r²SCAN+rVV10 predicts that Y2SbAs (space group R-3m) has a bulk modulus of 74 GPa, a shear modulus of 48 GPa and a Young's modulus of 119 GPa.
DFT-r2SCAN predicts that TiGa (space group Cmcm) has a bulk modulus of 120 GPa, a shear modulus of 56 GPa and a Young's modulus of 145 GPa.